Calculated properties

compound; symmetry; case; method; remark; result
MgCdTe2; Pmc21; (110) surface, 11.9 Å film; r²SCAN+D4; -; computed band gap 2.32 eV
Li₂CsSb; #59; point defect Bi_Sb, 1-in-8 replacement; HISS; -; "computed widest gap near the Fermi level 1.560 eV; computed gap between filled and empty levels 1.560 eV"
HfIn₂Se₃; #11; free-standing 2D crystal, 2 ML; N12; -; hole mass (harmonic mean over directions) 0.504 m_e
hexagonal SnNi₃; -; point defect Y_Sn, 1-in-6 replacement; vdW-DF3-opt2; -; substitution energy -0.10 eV
AgMg₃Sr₄(110); #123; d_slab = 8.6 Å; HSE06 hybrid DFT; -; density of states within about 0.2 eV of the Fermi level 0.748 states/eV per atom
Cu₃AsS₄; #215; point defect Mo_As, 1-in-4 replacement; r2SCAN meta-GGA; -; substitution energy -1.49 eV
InRh₂Ba; -; thin film exposing the (101̄0) face, thickness ≈ 12 Å, indices referred to the ordered cell, Cu substituted for the outermost Rh; HSE06 hybrid DFT; -; computed band gap 0.00 eV
LaMgNO; #26; point defect V_N (q = 0), 32-atom simulation cell, with respect to the elemental phases; BLYP; doubtful: it includes the strain energy of another functional's geometry; formation energy 2.84 eV
1T-PtS2; P-3m1; Nb substituting for Pt, 1 in 9; rVV10; doubtful; substitution energy -0.91 eV
Ga₂IrO₆; -; thin film exposing the (010) face, approximately 10 Å thick, indexed in the unit cell of the ordered structure; DFT (PBEsol); -; "lattice constant a 4.508 Å; lattice constant b 8.332 Å; mean distance to the nearest neighbour 1.884 Å; height between the outermost atoms 9.514 Å"
ordered Hf₀.₇₅Zr₀.₂₅S₁.₂₅Se₀.₇₅; #156; point defect S_Se (q = 0) (site 2 of 3), 36-atom simulation cell, with respect to the elemental phases; r²SCAN+D3(BJ)-ATM; doubtful: it includes the strain energy of another functional's geometry; formation energy -0.51 eV
MoWLa₂C₃; #8; point defect B_C (next to 1 Mo and 1 W), x_B = 6.67%; PBEsol+DMFT; -; "largest lasting moment of a d shell in the paramagnet 0.096 μB; largest instantaneous moment of a d shell 1.739 μB"
Sc₈C₃N; #166; point defect V_C (q = 0), 24 atoms per supercell; DFT-LDA; -; density of states within about 0.4 eV of the Fermi level 0.891 states/eV per atom
Ga₂Se₅; #12; free-standing 2D crystal, 1L; r²SCAN+D3(BJ); -; computed band gap 1.74 eV
Sn₂Mn₂Ba; #139; -; DFT (PBEsol); -; "lattice constant a 4.605 Å; lattice constant c 11.50 Å"
Sn5Ge7; P3m1; neutral Ge vacancy (site 2 of 7), 36-atom cell, Sn-rich; r2SCAN meta-GGA; -; formation energy 2.16 eV
CsRbHCl; R3m; (11-20) surface, 6.8 Å film; r2SCAN meta-GGA; -; electron affinity 0.54 eV
Mo₂Ti₃(0001); #166; d_slab = 18.3 Å; N12; -; density of states within about 0.2 eV of the Fermi level 1.332 states/eV per atom
VNbO₅; #11; -; r2SCAN meta-GGA; -; formation energy -2.66 eV per atom
MoV₃(110); #225; d_slab = 8.5 Å; HSE06 hybrid DFT; doubtful: it includes the strain energy of another functional's geometry; surface energy 2.72 J/m²
AuBi2As; -; (11-20) film, about 10 Å thick (on the ordered crystal's own axes), with Cu for the outermost Au; DFT (PBEsol); doubtful; density of states within about 0.2 eV of the Fermi level 0.465 states/eV per atom
Ga₂CuTa; #123; point defect Nb_Ta, 1-in-8 replacement; PET-MAD-S 1.6 (machine-learned potential); -; substitution energy -0.59 eV
NiYF₅; #15; -; HSE06 hybrid DFT; not the ground state; computed band gap 6.03 eV
MgHg7S2Te6; Pm; -; DFT (PBEsol); -; volume 32.4 Å³ per atom
Bi₂Sb₄Se₄Te₅; #1; point defect V_Sb (q = 0) (site 2 of 4), 30-atom simulation cell, with respect to the elemental phases; N12; doubtful: it includes the strain energy of another functional's geometry; formation energy 1.58 eV
InSeO3F; P-1; (100) surface, 8.2 Å film; TASK; -; computed smallest direct gap 4.860 eV
Ba3Ti2O6; I4/mmm; Cd substituting for Ti, 1 in 6; vdW-DF2; doubtful: the average over energy may be far from the value at the Fermi level itself, and can even change the other way; density of states within about 0.4 eV of the Fermi level 0.273 states/eV per atom
silver tantalate(100); #127; d_slab = 5.5 Å; HSE06 hybrid DFT; -; computed smallest direct gap 4.111 eV
Cu₇Ag; #69; point defect Zn_Ag, 1-in-4 replacement; r²SCAN+SOC; doubtful: it includes the strain energy of another functional's geometry; substitution energy -0.76 eV
NiTiGeSi(100); #31; d_slab = 7.7 Å; DFT-LDA; -; computed band gap 0.00 eV
AgYS₂; #19; point defect Zr_Y, x_Zr = 25%; HSE06 hybrid DFT; -; "computed widest gap near the Fermi level 1.549 eV; computed gap between filled and empty levels 0.000 eV"
ZnRhMg(001); #139; d_slab = 6.8 Å; PBEsol+DMFT; -; "largest lasting moment of a d shell in the paramagnet 0.006 μB; largest instantaneous moment of a d shell 0.912 μB; mass enhancement of the quasiparticles 1.042"